{"compound": "the reaction IrCl* → Ir* + Cl* on Al/Ir-terminated IrAl(110)", "method": "harmonic transition-state theory on RPBE//rev-vdW-DF2", "log10 of the forward rate constant in s⁻¹ (200 °C)": 3.7, "log10 of the forward rate constant in s⁻¹ (300 °C)": 5.2, "log10 of the forward rate constant in s⁻¹ (400 °C)": 6.3, "log10 of the backward rate constant in s⁻¹ (300 °C, per site at unit coverages)": 11.7}
{"compound": "freestanding (001)-oriented ZrO2 thin film 8 cation layers thick, cut from the ferroelectric orthorhombic Pca2_1 phase", "system": "c as polar axis, both surfaces F-substituted, each with 2 × (2 F for one O) per 27 Å², P+ and P− faces as cut", "method": "r2SCAN+rVV10", "remark": "not checked against measurements; the film left that phase as it relaxed, and what it became depends on the search", "mean bond length in cation layer 7 (counted from the polarization's positive face) [Å]": 2.130, "mean bond length in cation layer 8 (counted from the polarization's positive face) [Å]": 2.095}
{"compound": "wurtzite Al0.75Sc0.25N with La on 2.08% of the cation sites", "system": "stress-free, one quasi-random Al35Sc12LaN48 cell", "method": "HSE06", "remark": "the same calculation in r2SCAN+rVV10 missed its lab check", "electromechanical coupling kt² [%]": 15.4}
{"compound": "(La, F)-codoped ZrO2 in the antipolar Pbca structure (12.5% cation and 6.25% anion substitution, respectively)", "system": "zero stress, one Zr28La4O60F4 special quasirandom structure (SQS)", "method": "r2SCAN", "remark": "not checked against measurements", "energy relative to the polar Pca21 phase [meV per formula unit]": 0.4}
{"compound": "clean GaAs(110)", "system": "reaction Sb (adatom) + As (top layer) → Sb (top layer) + As (adatom) (incorporation of an adatom), 1.35 nm² cell", "method": "r2SCAN+rVV10", "Bader charge of the Sb atom (as an adatom) [e]": 0.05, "Bader charge of the Sb atom (in the top layer) [e]": 0.04}
{"compound": "cubic Cu (copper)", "space_group": "No. 225", "system": "1/2⟨110⟩ dislocation with its line perpendicular to the Burgers vector, slip vector 1/2⟨110⟩ on (111), line sense along ⟨112⟩, dipole configuration with 22 Å between the two cores", "method": "RPBE on PBEsol geometries", "remark": "not checked against measurements", "line energy (core and elastic parts) [eV/Å]": 0.484}
{"compound": "(001)-oriented monoclinic HfO2 with an aminated surface of 3.8 NH2 bridges and 3.8 OH bridges per nm²", "system": "reaction aniline → NHPh* + H* (by N-H scission), A = 1.06 nm², P = 10 Pa", "method": "transition-state theory on r2SCAN+rVV10", "remark": "this method missed its lab check on sticking probabilities; the product can fall back, so it assumes a further step that takes 1 s; the slab has a lower form; with estimated vibrations", "log10 of the net rate per site in s⁻¹, ignoring competing reactions (150 °C)": -8.1, "log10 of the net rate per site in s⁻¹, ignoring competing reactions (250 °C)": -9.2, "log10 of the net rate per site in s⁻¹, ignoring competing reactions (350 °C)": -10.0, "log10 of the net rate per site in s⁻¹, ignoring competing reactions (450 °C)": -10.5}
{"compound": "an adlayer of atomic Zn on Co(0001)", "system": "0.85 nm² cell", "method": "r2SCAN+rVV10//rev-vdW-DF2", "remark": "not checked against measurements; lies above a mixture of thinner and denser layers in rev-vdW-DF2", "mean adsorption energy per adsorbate (negative if bound) (4.7 per nm²) [eV]": -1.87, "mean adsorption energy per adsorbate (negative if bound) (7.1 per nm²) [eV]": -1.91}
{"compound": "anatase TiO2:Sb,N (2 Sb replacing Ti, 2 N replacing O, 8-formula-unit cell)", "system": "most favorable arrangement found, cell and ions relaxed, space group Pm, axes referred to ideal anatase, a ≤ b", "method": "PBEsol", "remark": "the same calculation in r2SCAN+rVV10 missed its lab check; functionals disagree on whether it's polar; the cell is polar, so this may be a frozen ferroelectric's response", "soft-mode frequency along a [cm-1]": 128, "soft-mode frequency along b [cm-1]": 23, "soft-mode frequency along c [cm-1]": 339, "soft-mode share of the ionic permittivity along a": 0.23, "soft-mode share of the ionic permittivity along b": 0.88, "soft-mode share of the ionic permittivity along c": 0.29}
{"compound": "solid C6H18Ge2S (SMILES [CH3][Ge]([CH3])([CH3])[S][Ge]([CH3])([CH3])[CH3])", "system": "hypothetical C2/c molecular crystal with 2 formula units in the primitive cell, packing taken from the Si analog", "method": "r2SCAN-D4//rev-vdW-DF2", "remark": "the same calculation in rev-vdW-DF2 missed its lab check on differences between like compounds", "static sublimation energy (no vibrations) [kJ/mol]": 72.0, "sublimation enthalpy at 298 K [kJ/mol]": 67.3, "D4 dispersion part of the static sublimation energy [kJ/mol]": 48.5}
{"compound": "isolated C⁰–In⁰ atom pair", "system": "state: lowest found, ratio: interaction energy / unscreened nuclear repulsion energy", "method": "scalar-relativistic r2SCAN", "remark": "not checked against measurements", "screening function (0.45 Å apart)": 0.0897, "screening function (0.5 Å apart)": 0.0745, "screening function (0.6 Å apart)": 0.0503, "screening function (0.7 Å apart)": 0.0338, "screening function (0.8 Å apart)": 0.0231, "screening function (0.9 Å apart)": 0.0161}
{"compound": "Si (elemental silicon)", "system": "Sn-vacancy complex, charge 0, spin 1, about D3d symmetry, nucleus: Si with 4 Si at 2.36 to 2.39 Å, 3.92 Å from the atom with the most spin, mean of 6 alike", "method": "r2SCAN on HSE06 geometries", "remark": "the ground state is unsure; the isotropic part lacks core polarization", "isotropic ²⁹Si hyperfine coupling a [MHz]": -4.77, "axial ²⁹Si hyperfine coupling b (A∥ = a + 2b) [MHz]": -0.96}